Computed values

ωB97M-V//ωB97X-D3(BJ) run on gas-phase dissociative electron attachment e⁻ + YCl3(PMe3) → YCl2(PMe3) + Cl⁻ (remark: not checked against measurements) finished: thermodynamic threshold energy at 0 K = 2.25 eV
r²SCAN-D4//ωB97X-D3(BJ) run on gas-phase dissociative electron attachment e⁻ + TeH(OtBu) → Te(OtBu)⁻ + H (remark: not checked against measurements) finished: thermodynamic threshold energy at 0 K = 0.78 eV
ωB97M-V//ωB97X-D3(BJ) run on gas-phase dissociative ionization e⁻ + Co(vtms)(CO)(NO) → Co(vtms)(CO)⁺ + NO + 2 e⁻, vtms: vinyltrimethylsilane (remark: not checked against measurements; spin-contaminated) finished: thermodynamic threshold energy at 0 K = 7.57 eV
r²SCAN-D4//ωB97X-D3(BJ) run on the gas-phase dissociative electron attachment e⁻ + TaO(OH)(OtBu)2 → TaO(OH)(OtBu) + OtBu⁻ (remark: not checked against measurements) finished: thermodynamic threshold energy at 0 K = 3.33 eV
r²SCAN-D4//ωB97X-D3(BJ) run on gas-phase dissociative electron attachment e⁻ + CrO2(OiPr)2 → CrO(OiPr)2 + O⁻ (remark: not checked against measurements; the double hybrid and the other functionals disagree) finished: thermodynamic threshold energy at 0 K = 3.84 eV
B2GP-PLYP-D3(BJ)//ωB97X-D3(BJ) run on the gas-phase dissociative ionization e⁻ + SbCl3(py) → SbCl2(py) + Cl⁺ + 2 e⁻, py: pyridine (remark: not checked against measurements) finished: thermodynamic threshold energy at 0 K = 16.32 eV
r²SCAN-D4//ωB97X-D3(BJ) run on gas-phase dissociative ionization e⁻ + SbCl3(PMe3) → SbCl2(PMe3)⁺ + Cl + 2 e⁻ (remark: not checked against measurements) finished: thermodynamic threshold energy at 0 K = 9.25 eV
PBE0-D3(BJ)//ωB97X-D3(BJ) run on the gas-phase dissociative electron attachment e⁻ + IrCp(vtms)(CO) → IrCp(vtms)⁻ (rearranged) + CO, vtms: vinyltrimethylsilane (remark: not checked against measurements) finished: thermodynamic threshold energy at 0 K = 1.55 eV
PBE0-D3(BJ)//ωB97X-D3(BJ) run on gas-phase dissociative ionization e⁻ + CrCp(OH) → CrCp⁺ + OH + 2 e⁻ (remark: not checked against measurements) finished: thermodynamic threshold energy at 0 K = 10.62 eV
CCSD(T)//ωB97X-D3(BJ) run on gas-phase dissociative electron attachment e⁻ + GaF3(NCMe) → GaF2(NCMe)⁻ (as loosely held pieces) + F, NCMe: acetonitrile (remark: not checked against measurements) finished: thermodynamic threshold energy at 0 K = 2.88 eV
r²SCAN-D4//ωB97X-D3(BJ) run on the gas-phase dissociative ionization e⁻ + SiCl3(hfac) → SiCl2(hfac)⁺ + Cl + 2 e⁻, hfac: hexafluoroacetylacetonato (remark: not checked against measurements) finished: thermodynamic threshold energy at 0 K = 10.01 eV
r²SCAN-D4//ωB97X-D3(BJ) run on gas-phase dissociative ionization e⁻ + GeMe3(dmp) → GeMe3⁺ + dmp + 2 e⁻, dmp: 3-dimethylaminopropyl (remark: not checked against measurements) finished: thermodynamic threshold energy at 0 K = 9.39 eV
PBE0-D3(BJ)//ωB97X-D3(BJ) run on gas-phase dissociative electron attachment e⁻ + AsMe2(OtBu) → AsMe2 + OtBu⁻ (remark: not checked against measurements) finished: thermodynamic threshold energy at 0 K = 1.31 eV
PBE0-D3(BJ)//ωB97X-D3(BJ) run on F⁻ + WF4(NiPr2)⁺ ion-pair channel of gas-phase WF5(NiPr2) under electron impact (remark: not checked against measurements) finished: thermodynamic threshold energy at 0 K = 8.35 eV
B2GP-PLYP-D3(BJ)//ωB97X-D3(BJ) run on gas-phase dissociative electron attachment e⁻ + Ti(SiMe3)(OMe)3 → Ti(SiMe3)(OMe)2⁻ + OCH3 (remark: not checked against measurements) finished: thermodynamic threshold energy at 0 K = 4.10 eV
PBE0-D3(BJ)//ωB97X-D3(BJ) run on gas-phase ion-pair formation e⁻ + TeCl(NHtBu) → Te(NHtBu)⁺ + Cl⁻ + e⁻ (remark: not checked against measurements; a ground state's spin is unsure) finished: thermodynamic threshold energy at 0 K = 6.72 eV
ωB97M-V//ωB97X-D3(BJ) run on the gas-phase dissociative electron attachment e⁻ + SbCl3(thf) → SbCl2(thf)⁻ (as loosely held pieces) + Cl, thf: tetrahydrofuran (remark: not checked against measurements) finished: thermodynamic threshold energy at 0 K = 1.54 eV
PBE0-D3(BJ)//ωB97X-D3(BJ) run on electron-attachment-induced NiPr2 loss from gas-phase MgCl(NiPr2) giving MgCl⁻ (remark: not checked against measurements) finished: thermodynamic threshold energy at 0 K = 1.38 eV
ωB97M-V//ωB97X-D3(BJ) run on the gas-phase dissociative electron attachment e⁻ + Ge(NH2)(dmamp) → Ge(NH2) + dmamp⁻, dmamp: 1-dimethylamino-2-methyl-2-propoxo (remark: not checked against measurements) finished: thermodynamic threshold energy at 0 K = 2.19 eV
r²SCAN-D4//ωB97X-D3(BJ) run on gas-phase dissociative ionization e⁻ + W(CO)5(NMe3) → W(CO)5⁺ + NMe3 + 2 e⁻ (remark: not checked against measurements) finished: thermodynamic threshold energy at 0 K = 10.08 eV
B2GP-PLYP-D3(BJ)//ωB97X-D3(BJ) run on gas-phase ion-pair formation e⁻ + BMe2(Me-amd) → BMe(Me-amd)⁺ + CH3⁻ + e⁻, Me-amd: N,N'-dimethylacetamidinato (remark: not checked against measurements) finished: thermodynamic threshold energy at 0 K = 8.46 eV
PBE0-D3(BJ)//ωB97X-D3(BJ) run on gas-phase dissociative electron attachment e⁻ + La(OEt)3 → La(OEt)2⁻ + OEt (remark: not checked against measurements; a structure keeps a stray imaginary mode) finished: thermodynamic threshold energy at 0 K = 3.81 eV
B2GP-PLYP-D3(BJ)//ωB97X-D3(BJ) run on gas-phase dissociative ionization e⁻ + AlCl2(iPr-amd) → AlCl2 + iPr-amd⁺ (rearranged) + 2 e⁻, iPr-amd: N,N'-diisopropylacetamidinato (remark: not checked against measurements) finished: thermodynamic threshold energy at 0 K = 10.97 eV
B2GP-PLYP-D3(BJ)//ωB97X-D3(BJ) run on the gas-phase dissociative electron attachment e⁻ + Cr(CO)4(CNMe) → Cr(CO)4⁻ + CNMe, CNMe: methyl isocyanide (remark: not checked against measurements; spin-contaminated) finished: thermodynamic threshold energy at 0 K = 0.38 eV